TiBeB in Imma | r²SCAN | net moment: 0.0 μB/atom
ScAgCdP<sub>2</sub> in P3m1 | r2SCAN+rVV10 | net moment: 0.0 μB/atom
TaRhP in Pnma | optB86b-vdW | net moment: 0.0 μB/atom
Na2BeGeO4 in I-4 | r²SCAN | net moment: 0.0 μB/atom